Calculated properties

At the DFT-r2SCAN level, an O atom (bonded to 2 In and 1 Zn; 3.80 Å from the defect) at an O vacancy holding two H (charge +2; as one H on metal and a hydroxyl; the missing O was bonded to 4 In; nearest metals In at 2.1 Å, In at 2.3 Å, In at 2.5 Å, In at 2.6 Å and Ga at 3.3 Å) in amorphous indium gallium zinc oxide with an atomic ratio of In:Ga:Zn = 4:1:1 (remark: not checked against measurements; a learned potential made the glass; without the cell's charged background, about 0.2 eV higher per unit of positive charge; with the core hole its sign may differ) shows an initial-state O 1s core-level binding energy shift relative to the O average in the defect-free film of 0.01 eV and an O 1s binding energy shift without final-state effects, relative to the same atom in the absence of the defect of 0.34 eV.
According to DFT-r2SCAN, an O atom (bonded to 2 In and 2 Zn; 2.71 Å from the defect) at interstitial H (charge -1; as H on metal; nearest metals Zn at 1.7 Å, Zn at 1.8 Å, Zn at 1.9 Å, Zn at 2.4 Å and Ga at 3.1 Å) in amorphous indium gallium zinc oxide with an atomic ratio of In:Ga:Zn = 1:3:6 (remark: not checked against measurements; a learned potential made the glass; usually not the lowest form at this charge; includes a lasting rearrangement of the glass; without the cell's charged background, about 0.2 eV higher per unit of positive charge; with the core hole its sign may differ) has an initial-state O 1s core-level binding energy shift relative to the O average in the defect-free film of -0.56 eV and an O 1s binding energy shift without final-state effects, relative to the same atom in the absence of the defect of -0.22 eV.
According to DFT-r2SCAN, an O atom (neighbours Ga at 1.86 Å (which has 4 O), Ga at 1.94 Å (4 O), Zn at 2.10 Å (4 O), Zn at 2.25 Å (5 O); 2.4 Å from the defect) at an O vacancy holding one H (charge +1; as H on metal; the missing O was bonded to 1 Ga and 2 Zn; nearest metals Zn at 2.0 Å, Ga at 2.1 Å, Zn at 2.3 Å, Ga at 2.9 Å and Ga at 3.2 Å) in amorphous Ga-Zn-O with Ga:Zn = 1:1 (remark: not checked against measurements; a learned potential made the glass; without the cell's charged background, about 0.2 eV higher per unit of positive charge; with the core hole its sign may differ) has an initial-state O 1s core-level binding energy shift relative to the O average in the defect-free film of 0.38 eV and an O 1s binding energy shift without final-state effects, relative to the same atom in the absence of the defect of 0.76 eV.
According to DFT-r2SCAN, an O vacancy holding one H (charge +1) in amorphous In-Zn-O with In:Zn = 2:1 (remark: not checked against measurements; a learned potential made the glass; without the cell's charged background, about 0.2 eV higher per unit of positive charge; with the core hole its sign may differ; some sites aren't minima in HSE06; some sites include a lasting rearrangement of the glass) has an initial-state O 1s core-level shift (CLS) in binding energy versus the same atoms in the pristine host, averaged first over O within a 4 Å radius of the defect and then over 24 defect sites of 0.07 eV, an O 1s core-level shift ΔEB in the initial-state approximation, averaged over all O within 4 Å of the defect and referenced to those atoms without the defect (lowest value among 24 sites) of -0.17 eV and an initial-state O 1s BE shift (avg. over O within 4 Å of the defect vs. same atoms without it, max. of 24 sites) of 0.26 eV.
According to DFT-r2SCAN, an O atom (bonded to 1 Ga and 2 Zn; 3.57 Å from the defect) at interstitial H (charge -1; as a hydroxyl; nearest metals Zn at 2.4 Å, Zn at 2.4 Å, Ga at 2.8 Å, In at 2.9 Å and Ga at 3.0 Å) in amorphous In-Ga-Zn oxide (In:Ga:Zn = 2:1:1) (remark: not checked against measurements; a learned potential made the glass; it may ionize in a larger cell; metals trap two of the electrons, and in HSE06 such forms are almost never as stable as charge +1; without the cell's charged background, about 0.2 eV higher per unit of positive charge; with the core hole its sign may differ) has an initial-state O 1s core-level binding energy shift relative to the O average in the defect-free film of -0.48 eV and an O 1s binding energy shift without final-state effects, relative to the same atom in the absence of the defect of -0.14 eV.
According to DFT-r2SCAN, an O atom (bonded to 2 Ga and 1 Zn; 2.38 Å from the defect) at an O vacancy holding one H (charge -1; as H on metal; the missing O was bonded to 2 Ga and 2 Zn; nearest metals Zn at 1.6 Å, Ga at 1.8 Å, Ga at 2.1 Å, Zn at 2.2 Å and Ga at 3.2 Å) in amorphous Ga-Zn oxide (Ga:Zn = 5:1) (remark: not checked against measurements; a learned potential made the glass; metals trap two of the electrons; without the cell's charged background, about 0.2 eV higher per unit of positive charge; with the core hole its sign may differ) has an initial-state O 1s core-level binding energy shift relative to the O average in the defect-free film of 0.21 eV and an O 1s binding energy shift without final-state effects, relative to the same atom in the absence of the defect of -0.18 eV.
At the DFT-r2SCAN level, an O atom (bonded to 3 In and 1 Ga; 2.59 Å from the defect) (the higher in shift of 2 such) at an O vacancy holding two H (charge 0; as two H on metals; the missing O was bonded to 1 In and 2 Ga; nearest metals Ga at 1.9 Å, Ga at 2.0 Å, In at 2.5 Å, In at 3.1 Å and In at 3.3 Å) in amorphous In-Ga-O with In:Ga = 2:1 (remark: not checked against measurements; a learned potential made the glass; with the core hole its sign may differ) shows an initial-state O 1s core-level binding energy shift relative to the O average in the defect-free film of 0.36 eV and an O 1s binding energy shift without final-state effects, relative to the same atom in the absence of the defect of -0.17 eV.
At the DFT-r2SCAN level, an O atom (bonded to 3 In and 1 Ga; 3.36 Å from the defect) at an O vacancy with one H 2.1 Å away (charge -1; as H on metal; the missing O was bonded to 1 In and 2 Ga; the metals nearest to the vacant site are Ga at 1.4 Å, In at 1.7 Å, Ga at 2.5 Å, Ga at 3.4 Å and Ga at 3.4 Å) in amorphous In-Ga-O with In:Ga = 1:1 (remark: not checked against measurements; a learned potential made the glass; the structure isn't a minimum in HSE06; metals trap two of the electrons, and in HSE06 such forms are almost never as stable as charge +1; without the cell's charged background, about 0.2 eV higher per unit of positive charge; with the core hole its sign may differ) shows an initial-state O 1s core-level binding energy shift relative to the O average in the defect-free film of -0.10 eV and an O 1s binding energy shift without final-state effects, relative to the same atom in the absence of the defect of -0.36 eV.
At the DFT-r2SCAN level, an O atom (of a hydroxyl; neighbours Zn at 1.98 Å (which has 4 O), In at 2.10 Å (5 O); H at 0.973 Å; 0.97 Å from the defect) at interstitial H (charge +1; as a hydroxyl; nearest metals Zn at 2.4 Å, In at 2.6 Å, In at 2.7 Å, In at 2.8 Å and In at 3.4 Å) in amorphous indium gallium zinc oxide with an atomic ratio of In:Ga:Zn = 3:1:1 (remark: not checked against measurements; a learned potential made the glass; without the cell's charged background, about 0.2 eV higher per unit of positive charge; with the core hole its sign may differ) shows an initial-state O 1s core-level binding energy shift relative to the O average in the defect-free film of 0.75 eV and an O 1s binding energy shift without final-state effects, relative to the same atom in the absence of the defect of 1.45 eV.
According to DFT-r2SCAN, an O atom (bonded to 2 Ga and 1 Zn; 2.43 Å from the defect) at an O vacancy holding two H (charge +2; as one H on metal and a hydroxyl; the missing O was bonded to 1 Ga and 3 Zn; nearest metals Ga at 1.7 Å, Zn at 2.1 Å, Zn at 2.3 Å, Zn at 2.9 Å and Ga at 3.4 Å) in amorphous Ga-Zn oxide (Ga:Zn = 1:2) (remark: not checked against measurements; a learned potential made the glass; without the cell's charged background, about 0.2 eV higher per unit of positive charge; with the core hole its sign may differ) has an initial-state O 1s core-level binding energy shift relative to the O average in the defect-free film of 0.24 eV and an O 1s binding energy shift without final-state effects, relative to the same atom in the absence of the defect of 0.21 eV.
At the DFT-r2SCAN level, an O atom (bonded to 3 In and 1 Zn; 2.98 Å from the defect) at an O vacancy holding two H (charge 0; as two H on metals; the missing O was bonded to 3 In; nearest metals In at 2.0 Å, In at 2.1 Å, In at 2.2 Å, In at 3.3 Å and Zn at 3.3 Å) in amorphous In-Zn-O with In:Zn = 5:1 (remark: not checked against measurements; a learned potential made the glass; with the core hole its sign may differ) shows an initial-state O 1s core-level binding energy shift relative to the O average in the defect-free film of 0.67 eV and an O 1s binding energy shift without final-state effects, relative to the same atom in the absence of the defect of 0.37 eV.
According to DFT-r2SCAN, an O atom (bonded to 1 In and 2 Ga; 3.75 Å from the defect) at interstitial H (charge +1; as a hydroxyl; nearest metals Ga at 2.4 Å, In at 2.5 Å, In at 2.5 Å, Zn at 2.7 Å and Ga at 2.9 Å) in amorphous indium gallium zinc oxide with an atomic ratio of In:Ga:Zn = 1:3:2 (remark: not checked against measurements; a learned potential made the glass; without the cell's charged background, about 0.2 eV higher per unit of positive charge; with the core hole its sign may differ) has an initial-state O 1s core-level binding energy shift relative to the O average in the defect-free film of 0.25 eV and an O 1s binding energy shift without final-state effects, relative to the same atom in the absence of the defect of -0.06 eV.
According to DFT-r2SCAN, an O atom (neighbours Ga at 1.93 Å (which has 4 O), Ga at 1.99 Å (5 O), Zn at 2.06 Å (4 O), In at 2.29 Å (6 O); 2.32 Å from the defect) at an O vacancy with one H 6.8 Å away (charge +1; as H on metal; the missing O was bonded to 2 In, 1 Ga and 1 Zn; the metals nearest to the vacant site are Zn at 1.9 Å, In at 1.9 Å, Ga at 2.3 Å, In at 2.5 Å and In at 3.4 Å) in amorphous In-Ga-Zn oxide (In:Ga:Zn = 3:2:1) (remark: not checked against measurements; a learned potential made the glass; includes a lasting rearrangement of the glass; without the cell's charged background, about 0.2 eV higher per unit of positive charge; with the core hole its sign may differ) has an initial-state O 1s core-level binding energy shift relative to the O average in the defect-free film of 0.89 eV and an O 1s binding energy shift without final-state effects, relative to the same atom in the absence of the defect of 0.93 eV.
At the DFT-r2SCAN level, an O atom (bonded to 2 In and 2 Zn; to 3 In and 2 Zn without the defect; 3.07 Å from the defect) at an O vacancy (charge 0; the missing O was bonded to 2 In and 1 Zn; nearest metals In at 1.6 Å, Zn at 1.6 Å, In at 2.1 Å, Zn at 2.9 Å and Zn at 3.2 Å) in amorphous In-Zn-O with In:Zn = 1:2 (remark: not checked against measurements; a learned potential made the glass; with the core hole its sign may differ) shows an initial-state O 1s core-level binding energy shift relative to the O average in the defect-free film of 0.03 eV and an O 1s binding energy shift without final-state effects, relative to the same atom in the absence of the defect of -0.12 eV.
At the DFT-r2SCAN level, an O atom (bonded to 1 In and 3 Zn; 2.92 Å from the defect) at an O vacancy holding two H (charge 0; as two H on metals; the missing O was bonded to 2 In and 2 Zn; nearest metals In at 2.0 Å, Zn at 2.1 Å, Zn at 2.2 Å, In at 2.9 Å and Ga at 3.1 Å) in amorphous indium gallium zinc oxide with an atomic ratio of In:Ga:Zn = 1:1:4 (remark: not checked against measurements; a learned potential made the glass; with the core hole its sign may differ) shows an initial-state O 1s core-level binding energy shift relative to the O average in the defect-free film of -0.14 eV and an O 1s binding energy shift without final-state effects, relative to the same atom in the absence of the defect of 0.18 eV.
According to DFT-r2SCAN, an O atom (bonded to 1 In and 2 Ga; 3.95 Å from the defect) at interstitial H (charge -1; as a hydroxyl; nearest metals Ga at 2.5 Å, Ga at 2.6 Å, Ga at 2.8 Å, Ga at 3.0 Å and Ga at 3.2 Å) in amorphous In-Ga-O with In:Ga = 1:5 (remark: not checked against measurements; a learned potential made the glass; metals trap two of the electrons, and in HSE06 such forms are almost never as stable as charge +1; includes a lasting rearrangement of the glass; without the cell's charged background, about 0.2 eV higher per unit of positive charge; with the core hole its sign may differ) has an initial-state O 1s core-level binding energy shift relative to the O average in the defect-free film of 0.39 eV and an O 1s binding energy shift without final-state effects, relative to the same atom in the absence of the defect of 0.03 eV.
At the DFT-r2SCAN level, an O atom (bonded to 2 Ga and 1 Zn; 3.97 Å from the defect) at an O vacancy with one H 2.5 Å away (charge -1; as H on metal; the missing O was bonded to 2 Ga and 2 Zn; the metals nearest to the vacant site are Zn at 1.6 Å, Ga at 2.1 Å, Ga at 2.2 Å, Zn at 2.4 Å and Ga at 3.6 Å) in amorphous Ga-Zn oxide (Ga:Zn = 2:1) (remark: not checked against measurements; a learned potential made the glass; metals trap two of the electrons; without the cell's charged background, about 0.2 eV higher per unit of positive charge; with the core hole its sign may differ) shows an initial-state O 1s core-level binding energy shift relative to the O average in the defect-free film of 0.07 eV and an O 1s binding energy shift without final-state effects, relative to the same atom in the absence of the defect of 0.03 eV.
According to PBEsol on HSE06 geometries, the model's only O atom bonded to two Al, one Ga and one In in the amorphous Al2O3 in a stack of amorphous Al2O3 on amorphous In3GaZn2O8 (remark: atoms' shifts narrowly missed their lab check; one small model of the interface) has an O 1s ΔBE (initial state) vs. the a-Al₂O₃ interior average of 0.72 eV.
According to DFT-r2SCAN, an O atom (bonded to 3 In; to 4 In without the defect; 2.80 Å from the defect) at an O vacancy holding one H (charge +1; as H on metal; the missing O was bonded to 2 In and 2 Zn; nearest metals Zn at 1.9 Å, Zn at 2.2 Å, In at 2.4 Å, In at 2.4 Å and Zn at 3.1 Å) in amorphous In-Zn-O with In:Zn = 1:3 (remark: not checked against measurements; a learned potential made the glass; without the cell's charged background, about 0.2 eV higher per unit of positive charge; with the core hole its sign may differ) has an initial-state O 1s core-level binding energy shift relative to the O average in the defect-free film of 0.63 eV and an O 1s binding energy shift without final-state effects, relative to the same atom in the absence of the defect of 0.28 eV.
According to DFT-r2SCAN, an O atom (bonded to 3 In and 1 Zn; to 4 In and 1 Zn without the defect; 3.64 Å from the defect) at interstitial H (charge -1; as a hydroxyl; nearest metals Zn at 2.3 Å, Zn at 2.4 Å, In at 3.0 Å, Ga at 3.0 Å and In at 3.0 Å) in amorphous InGaZnO4 (cooled at 270 K/ps) (remark: not checked against measurements; a learned potential made the glass; metals trap two of the electrons, and in HSE06 such forms are almost never as stable as charge +1; without the cell's charged background, about 0.2 eV higher per unit of positive charge; with the core hole its sign may differ) has an initial-state O 1s core-level binding energy shift relative to the O average in the defect-free film of -0.17 eV and an O 1s binding energy shift without final-state effects, relative to the same atom in the absence of the defect of -0.37 eV.
According to DFT-r2SCAN, an O atom (bonded to 4 In; 3.11 Å from the defect) at an O vacancy with one H 2.8 Å away (charge -1; as H on metal; the missing O was bonded to 2 In, 1 Ga and 1 Zn; the metals nearest to the vacant site are In at 1.5 Å, In at 2.1 Å, Zn at 2.2 Å, Ga at 2.2 Å and Ga at 3.4 Å) in amorphous indium gallium zinc oxide with an atomic ratio of In:Ga:Zn = 3:1:2 (remark: not checked against measurements; a learned potential made the glass; metals trap two of the electrons, and in HSE06 such forms are almost never as stable as charge +1; without the cell's charged background, about 0.2 eV higher per unit of positive charge; with the core hole its sign may differ) has an initial-state O 1s core-level binding energy shift relative to the O average in the defect-free film of 0.16 eV and an O 1s binding energy shift without final-state effects, relative to the same atom in the absence of the defect of -0.18 eV.
According to DFT-r2SCAN, an O atom (bonded to 3 In and 1 Zn; 3.61 Å from the defect) at an O vacancy (charge +2; the missing O was bonded to 2 In and 2 Zn; nearest metals In at 2.3 Å, In at 2.5 Å, Zn at 2.5 Å, Zn at 2.7 Å and Zn at 2.8 Å) in amorphous indium gallium zinc oxide with an atomic ratio of In:Ga:Zn = 5:1:3 (remark: not checked against measurements; a learned potential made the glass; includes a lasting rearrangement of the glass; without the cell's charged background, about 0.2 eV higher per unit of positive charge; with the core hole its sign may differ) has an initial-state O 1s core-level binding energy shift relative to the O average in the defect-free film of 0.27 eV and an O 1s binding energy shift without final-state effects, relative to the same atom in the absence of the defect of 0.20 eV.
At the DFT-r2SCAN level, an O atom (bonded to 2 In and 2 Zn; 3.23 Å from the defect) at an O vacancy holding one H (charge +1; as H on metal; the missing O was bonded to 1 In and 3 Zn; nearest metals Zn at 2.1 Å, Zn at 2.2 Å, Zn at 2.4 Å, In at 2.4 Å and Zn at 3.1 Å) in amorphous In-Zn-O with In:Zn = 1:5 (remark: not checked against measurements; a learned potential made the glass; without the cell's charged background, about 0.2 eV higher per unit of positive charge; with the core hole its sign may differ) shows an initial-state O 1s core-level binding energy shift relative to the O average in the defect-free film of 0.80 eV and an O 1s binding energy shift without final-state effects, relative to the same atom in the absence of the defect of 0.67 eV.
At the DFT-r2SCAN level, an O atom (bonded to 1 In, 2 Ga and 1 Zn; 3.53 Å from the defect) at an O vacancy (charge 0; the missing O was bonded to 1 In, 1 Ga and 2 Zn; nearest metals Zn at 1.6 Å, Zn at 1.6 Å, In at 2.0 Å, Ga at 2.3 Å and Zn at 3.3 Å) in amorphous indium gallium zinc oxide with an atomic ratio of In:Ga:Zn = 2:1:3 (remark: not checked against measurements; a learned potential made the glass; with the core hole its sign may differ) shows an initial-state O 1s core-level binding energy shift relative to the O average in the defect-free film of 0.82 eV and an O 1s binding energy shift without final-state effects, relative to the same atom in the absence of the defect of 0.15 eV.